Formula, Space group, Case, Method, Remark, Defect formation energy [eV]
Ca2 Ge4 Pd3 Rh1, No. 115, "neutral Rh self-interstitial, 40-atom cell, from the pure elements", OFR2, doubtful: it includes the strain energy of another functional's geometry, 1.1
Sn2Si5C, Pm, "neutral C vacancy, 32-atom cell, from the pure elements", DFT-PBEsol, -, -4.3
Au13Cu3, Amm2, "neutral Au vacancy (site 5 of 7), 32-atom cell, Au-rich", optB88-vdW, doubtful: it includes the strain energy of another functional's geometry, 0.5
Ag1 Cu6 In1, No. 187, "neutral H interstitial, 24-atom cell, from the pure elements", hybrid DFT (HSE06), doubtful: it includes the strain energy of another functional's geometry, 0.4